Q: What does r2SCAN give for SiC (P63mc) (4H polytype, in tension along [0001], other stresses relaxed)?
A: The Si-C bond length (most elongated bond of this type) under a tensile strain of 0% is 1.894 Å, the Si-C bond length (most elongated bond of this type) under a tensile strain of 1% is 1.909 Å, the Si-C bond length (most elongated bond of this type) under a tensile strain of 2.5% is 1.932 Å, the Si-C bond length (most elongated bond of this type) under a tensile strain of 5% is 1.977 Å, the Si-C bond length (most elongated bond of this type) under a tensile strain of 7.5% is 2.025 Å and the Si-C bond length (most elongated bond of this type) under a tensile strain of 10% is 2.084 Å.